1. monoclinic Co1 Ge4 Ni3 (Pm, #6), neutral V$_\text{Ni}$ center (site 1 of 3), calculated in a cell of 32 atoms: DFT (r2SCAN) mean density of states in a window of roughly ±0.4 eV centred on E$_F$ 0.343 states/eV per atom
2. monoclinic ordered MnAl$_{0.75}$Ga$_{2.25}$ (P2/m, #10): MVS mean density of states in a window of roughly ±0.4 eV centred on E$_F$ 0.277 states/eV per atom, spin polarization around the Fermi energy 7.95 %, largest on-site spin moment 1.330 μ_B
3. Ge3Si5C6 (Cm), neutral Ge vacancy (next to 3 C), 42-atom cell: GFN1-xTB (tight binding) mean density of states in a window of roughly ±0.4 eV centred on E$_F$ 0.232 states/eV per atom
4. MnCo2Ge (P4/mmm), Si substituting for Ge, 25% Si: DFT (r2SCAN) mean density of states in a window of roughly ±0.4 eV centred on E$_F$ 0.395 states/eV per atom, spin polarization around the Fermi energy 55.54 %, M$_{tot}$ per cell 20 μ_B, largest on-site spin moment 3.223 μ_B
5. Sr2Ca6IrPd (Fm-3m): OFR2 mean density of states in a window of roughly ±0.4 eV centred on E$_F$ 0.724 states/eV per atom
6. orthorhombic Hf2 Ir1 O8 W1 (Cmm2, #35), neutral W$_\text{Hf}$ center (site 1 of 2), calculated in a cell of 24 atoms: hybrid DFT (HSE06) (remark: doubtful: the run may have ended in a false, metastable or unconverged electronic or spin state) mean density of states in a window of roughly ±0.4 eV centred on E$_F$ 0.280 states/eV per atom
7. Mg3PtPd2Zn3 (P-62m): hybrid DFT (HSE06) mean density of states in a window of roughly ±0.4 eV centred on E$_F$ 0.282 states/eV per atom
8. tetragonal Ga1 Hf4 Zn1 (P4/mcc, #124), Cd$_\text{Ga}$ center, 1 out of 4: vdW-DF3-opt1 mean density of states in a window of roughly ±0.4 eV centred on E$_F$ 1.037 states/eV per atom